Simulation summary

r²SCAN gives F on O's site in amorphous InGaZnO4 (cooled at 3 K/ps) (at an O site originally bonded to Ga at 1.89 Å, Ga at 1.89 Å, Ga at 1.92 Å) (remark: a learned potential made the glass; not checked against measurements; one site in one model; in a larger cell the conduction band may take its electrons; includes a lasting rearrangement of the glass) a transition level below conduction band (+1/-1) of -0.84 eV.